First-principles data

With PBEsol on HSE06 geometries, we obtain for a nearest-neighbor Mn_Ga–V_N pair in GaN (charge +1, spin 2, about Cs symmetry, nucleus: Mn with 3 N at 1.92 to 1.93 Å, part of the defect and with the most spin) (remark: transition-metal guests' couplings missed their lab check; the orbital term is left out, and may be large) an isotropic part of the manganese-55 hyperfine interaction of -18.0 MHz and an axial hyperfine constant b(⁵⁵Mn) (A∥ = A_iso + 2b) of 17.8 MHz.